Relaxed structures from a DFT study of an O vacancy in amorphous In-Ga oxide (In:Ga = 2:1)

They can include metastable forms and reference structures, such as a clean host or a free molecule. Learned potentials proposed many of the starting structures, and made any amorphous part.

A periodic cell (Ga24In48O107, charge +2), relaxed in r2SCAN:
179
Lattice="13.1928 0 0 0 13.1928 0 0 0 13.1928" pbc="T T T"
O 11.896 2.836 0.037
O 3.962 2.792 0.119
O 12.412 8.098 0.09
O 4.585 10.495 0.101
O 9.331 3.214 0.179
In 11.378 12.14 0.231
In 8.358 9.266 0.344
Ga 0.311 1.679 0.445
In 4.596 7.259 0.372
O 6.645 2.621 0.596
In 3.266 11.985 0.649
In 8.143 12.387 0.586
O 6.617 8.084 0.826
In 0.624 9.673 0.832
O 9.705 0.518 0.866
Ga 10.919 7.062 0.85
O 1.702 0.285 1.035
Ga 5.214 3.673 1.236
O 5.401 5.442 1.179
Ga 10.65 4.228 1.269
In 7.393 6.133 1.267
O 1.422 2.902 1.448
O 4.659 0.294 1.451
O 7.289 10.777 1.49
O 12.297 0.61 1.575
O 9.551 5.808 1.667
In 8.333 2.196 1.873
O 3.862 8.425 1.881
In 5.517 9.699 1.876
O 12.238 10.893 1.854
O 1.028 7.828 2.05
In 3.025 1.64 2.136
O 1.938 10.999 2.144
O 12.153 4.958 2.213
O 9.178 8.995 2.257
O 7.529 0.273 2.459
O 10.207 2.918 2.566
Ga 0.394 3.897 2.603
O 11.353 7.564 2.605
In 0.492 12.518 2.607
O 4.463 2.972 2.747
O 4.568 11.358 2.858
Ga 11.368 1.571 3.01
In 11.022 9.629 3.036
Ga 5.796 12.815 2.97
O 7.293 6.485 3.284
O 7.301 3.099 3.445
O 1.388 5.141 3.478
In 2.574 7.972 3.501
O 12.904 2.448 3.563
In 9.475 6.567 3.638
In 12.978 6.631 3.607
Ga 3.016 11.049 3.763
O 2.393 0.598 3.904
O 6.013 9.017 3.957
In 8.093 9.672 3.969
Ga 5.584 2.738 4.247
O 4.032 6.707 4.159
Ga 5.827 7.093 4.202
O 9.827 11.068 4.174
O 6.881 11.631 4.231
O 5.291 0.813 4.332
O 10.279 0.855 4.305
In 8.654 12.776 4.252
O 12.971 12.834 4.476
O 2.413 9.661 4.73
O 9.259 4.904 4.805
O 12.054 9.439 4.838
O 9.183 8.141 4.889
Ga 8.174 3.481 5.035
O 4.822 4.261 4.959
In 2.877 5.058 4.983
In 0.641 1.658 5.248
O 11.524 6.368 5.154
O 1.237 7.144 5.169
Ga 3.655 0.403 5.278
O 3.691 11.746 5.43
In 5.66 10.563 5.582
In 11.851 11.381 5.573
O 2.201 3.13 5.696
O 6.672 2.723 5.904
In 10.976 4.495 5.926
O 6.298 6.788 5.97
In 10.802 8.224 6.175
O 12.142 2.66 6.28
O 7.481 9.627 6.292
O 9.329 2.954 6.386
O 8.539 13.079 6.404
In 10.401 1.183 6.469
O 4.319 1.164 6.786
In 5.565 4.774 6.771
O 1.67 0.741 6.852
In 6.466 0.837 6.907
Ga 0.829 7.49 6.925
Ga 7.469 7.843 6.922
In 2.466 10.473 6.869
O 3.595 5.924 6.957
O 11.671 12.889 6.993
O 4.539 9.684 7.13
O 10.477 10.29 7.122
O 0.422 10.977 7.177
Ga 2.837 2.285 7.296
O 6.294 11.873 7.29
In 8.486 11.123 7.519
O 9.197 7.546 7.569
O 12.347 8.076 7.679
O 7.333 4.808 7.846
In 4.192 7.726 7.794
O 0.76 5.911 7.903
O 2.084 8.575 7.869
O 4.136 3.599 7.966
O 11.091 4.742 7.98
In 0.314 12.901 8.075
In 12.304 3.068 8.412
In 8.712 3.255 8.441
O 1.428 3.111 8.468
O 6.228 7.453 8.475
In 12.071 10.083 8.505
Ga 5.09 11.123 8.537
O 3.323 11.69 8.504
O 7.147 1.769 8.643
O 10.31 1.881 8.581
In 2.479 4.981 8.595
In 12.287 6.051 9.168
O 8.156 9.727 9.167
O 12.768 1.272 9.321
Ga 9.374 8.18 9.282
Ga 7.16 5.704 9.444
O 3.39 1.451 9.637
O 3.222 6.894 9.617
O 12.092 11.91 9.625
O 8.956 12.283 9.736
In 4.819 3.032 9.822
In 10.767 0.381 9.943
O 5.538 12.532 9.858
O 4.998 9.935 9.982
Ga 3.474 12.838 10.003
O 10.683 6.992 10.132
In 1.394 1.81 10.176
O 8.529 4.446 10.211
O 5.634 5.001 10.205
In 1.803 8.348 10.241
O 10.486 9.575 10.19
O 0.23 9.747 10.182
O 1.507 12.719 10.176
In 7.369 0.51 10.305
O 12.468 4.192 10.302
O 8.073 7.157 10.276
In 6.459 8.533 10.364
O 3.146 4.273 10.609
Ga 8.986 10.681 10.745
O 0.227 7.045 10.763
Ga 0.268 11.526 10.858
Ga 4.185 5.965 10.961
O 9.01 1.629 11.241
O 6.12 2.17 11.152
In 11.828 8.407 11.33
In 9.39 6.025 11.579
O 5.176 7.411 11.582
In 5.543 11.224 11.638
O 7.435 9.995 11.683
O 11.474 0.439 11.924
In 7.722 3.381 11.943
O 3.86 12.808 11.913
O 1.12 2.314 12.088
Ga 12.421 4.274 12.101
O 6.802 12.893 12.296
O 1.861 8.786 12.418
In 2.396 3.943 12.624
O 7.707 5.375 12.589
O 3.128 6.012 12.647
O 13.175 11.261 12.629
Ga 10.296 1.718 12.673
O 9.611 11.112 12.661
In 5.238 1.14 12.773
O 11.082 5.441 12.81
O 9.779 7.867 12.759
O 0.645 4.982 13.01
In 1.143 6.94 13.07

A periodic cell (Ga24In48O107, charge +2), relaxed in HSE06:
179
Lattice="13.1928 0 0 0 13.1928 0 0 0 13.1928" pbc="T T T"
O 11.902 2.836 0.022
O 3.973 2.818 0.111
O 12.401 8.092 0.079
O 4.566 10.513 0.093
O 9.332 3.205 0.197
In 11.365 12.137 0.215
In 8.356 9.279 0.326
In 4.635 7.223 0.386
Ga 0.317 1.695 0.455
O 6.653 2.609 0.601
In 8.139 12.387 0.575
In 3.277 12.009 0.659
O 6.636 8.079 0.824
In 0.594 9.679 0.814
O 9.702 0.5 0.856
Ga 10.911 7.065 0.856
O 1.712 0.295 1.06
Ga 5.229 3.666 1.238
O 5.449 5.43 1.185
Ga 10.654 4.222 1.27
In 7.425 6.143 1.27
O 7.254 10.787 1.441
O 4.654 0.313 1.451
O 1.425 2.913 1.457
O 12.3 0.617 1.57
O 9.563 5.808 1.69
In 5.511 9.698 1.849
O 12.231 10.887 1.838
In 8.339 2.185 1.881
O 3.89 8.393 1.879
O 1.042 7.823 2.039
O 1.935 11.009 2.144
In 3.028 1.656 2.152
O 12.165 4.954 2.205
O 9.19 9.074 2.217
O 7.542 0.262 2.464
O 10.217 2.9 2.552
Ga 0.397 3.897 2.619
O 11.363 7.572 2.6
In 0.478 12.51 2.586
O 4.477 2.979 2.75
O 4.572 11.357 2.834
Ga 11.375 1.566 3.025
In 11.015 9.628 3.047
Ga 5.805 12.808 2.963
O 7.317 6.505 3.283
O 7.318 3.08 3.455
O 1.388 5.14 3.495
In 2.588 7.937 3.492
O 12.901 2.454 3.576
In 12.968 6.626 3.612
In 9.49 6.529 3.67
Ga 3.034 11.003 3.74
O 2.385 0.7 3.938
O 6.024 9.018 3.944
In 8.096 9.669 3.943
O 4.048 6.676 4.148
Ga 5.844 7.097 4.203
O 9.821 11.072 4.174
O 6.882 11.621 4.226
O 5.284 0.803 4.313
O 10.263 0.867 4.314
Ga 5.599 2.721 4.251
In 8.657 12.766 4.261
O 12.978 12.835 4.449
O 2.48 9.616 4.716
O 9.271 4.861 4.812
O 9.267 8.185 4.806
O 12.059 9.47 4.833
O 4.826 4.22 5
In 2.897 5.039 4.978
Ga 8.183 3.444 5.053
O 11.503 6.354 5.14
In 0.655 1.676 5.247
O 1.209 7.159 5.153
Ga 3.66 0.405 5.263
O 3.663 11.748 5.397
In 5.67 10.556 5.579
In 11.871 11.394 5.562
O 2.178 3.172 5.736
O 6.69 2.663 5.896
In 10.98 4.486 5.941
O 6.319 6.772 5.963
In 10.805 8.245 6.163
O 12.135 2.659 6.288
O 7.483 9.612 6.274
O 9.329 2.947 6.421
O 8.551 13.048 6.407
In 10.4 1.179 6.478
O 4.309 1.168 6.775
In 5.544 4.796 6.792
O 1.647 0.772 6.867
In 6.455 0.82 6.926
Ga 0.826 7.499 6.913
In 2.478 10.482 6.864
O 3.605 5.934 6.971
Ga 7.425 7.852 6.96
O 11.68 12.894 6.97
O 4.539 9.694 7.119
O 10.493 10.294 7.124
O 0.442 10.994 7.173
Ga 2.831 2.295 7.301
O 6.29 11.867 7.28
O 9.178 7.569 7.544
In 8.499 11.097 7.484
O 12.345 8.093 7.65
In 4.156 7.749 7.807
O 2.084 8.588 7.839
O 7.295 4.777 7.872
O 0.771 5.942 7.923
O 4.128 3.602 7.992
O 11.134 4.742 7.973
In 0.307 12.909 8.064
In 12.305 3.058 8.42
O 1.426 3.117 8.498
In 8.686 3.216 8.458
O 6.189 7.486 8.466
In 12.089 10.082 8.49
Ga 5.095 11.133 8.54
O 3.332 11.695 8.507
O 7.179 1.716 8.642
O 10.312 1.871 8.597
In 2.469 4.984 8.59
O 8.175 9.736 9.146
In 12.286 6.04 9.172
O 12.77 1.266 9.319
Ga 9.37 8.175 9.265
Ga 7.156 5.664 9.473
O 3.198 6.926 9.63
O 12.099 11.905 9.605
O 3.38 1.461 9.671
O 8.964 12.294 9.777
In 10.77 0.363 9.936
In 4.772 3.06 9.865
O 5.536 12.538 9.865
O 5.028 9.951 9.984
Ga 3.478 12.845 10.007
O 10.663 6.978 10.119
In 1.382 1.795 10.184
O 8.516 4.427 10.214
O 5.606 5.021 10.217
O 8.056 7.146 10.249
O 10.487 9.558 10.192
O 0.236 9.751 10.164
O 1.509 12.718 10.176
In 7.367 0.508 10.325
O 12.449 4.191 10.306
In 1.764 8.331 10.265
In 6.452 8.526 10.364
O 3.126 4.311 10.615
O 0.183 7.054 10.737
Ga 8.991 10.676 10.735
Ga 0.269 11.522 10.844
Ga 4.163 5.995 10.967
O 6.106 2.188 11.149
O 8.976 1.645 11.267
In 11.808 8.384 11.326
In 9.383 6.031 11.574
O 5.17 7.423 11.592
In 5.541 11.227 11.641
O 7.439 9.985 11.662
O 11.441 0.432 11.912
O 3.865 12.816 11.919
In 7.727 3.369 11.961
O 1.142 2.305 12.096
Ga 12.412 4.288 12.103
O 6.789 12.897 12.3
O 1.814 8.772 12.42
In 2.394 3.948 12.621
O 7.732 5.362 12.599
O 13.156 11.265 12.613
Ga 10.286 1.713 12.676
O 3.136 6.017 12.674
O 9.604 11.111 12.66
In 5.231 1.148 12.768
O 11.067 5.439 12.813
O 9.762 7.852 12.764
O 0.655 5 12.975
In 1.158 6.943 13.142
